Mo₂Ru₃RhSi₂ (space group I4mm) / r²SCAN+SOC / formation energy per atom -0.43 eV/atom